Task: estimate the PBEsol + Boltzmann transport result for Si-terminated (111) face of cubic fluorite-type CoSi₂ with an isolated H adatom in each surface cell (cleaved so that the top layer lies 0.77 Å above the next layer, (Co), surface cell of 147 Å²) (remark: the same calculation in r2SCAN missed its lab check on pure metals).
Answer: diffusivity of surface scattering, 1 - p (0 if perfectly specular) 0.384, Δρ·d per surface, thick-film limit 7.14 μΩ cm nm, defect cross-section for diffuse scattering 7.3 Å² and excess ρ·t over the clean surface for a normalized defect density of 1 nm⁻² 1.36 μΩ cm nm

Task: estimate the optB88-vdW//rev-vdW-DF2 result for AlO adsorbed on Mo(111) (remark: the same calculation in rev-vdW-DF2 missed its lab check).
Answer: formation energy relative to Al(s), H₂O(g) and H₂(g) -2.85 eV

Task: estimate the PBE0-D3(BJ)//ωB97X-D3(BJ) result for the gas-phase dissociative electron attachment e⁻ + MoO2(OiPr) → MoO2⁻ + OiPr (remark: not checked against measurements).
Answer: thermochemical threshold at 0 K 2.38 eV

Task: estimate the r²SCAN+rVV10 result for the band of the bend of GeH bonded to Ge and two Si (4 modes per cell) at the reacting site before the step BH3(g) + H* → BH2* + H2(g) (at a surface Ge atom next to Ge) on H-covered Si(001)-2×1 (2.4 nm² cell) (remark: not checked against measurements; this method's intensities are noisy on Si and Ge, and weak ones by twofold or more).
Answer: surface-normal component of the infrared intensity per cell 0.8 km/mol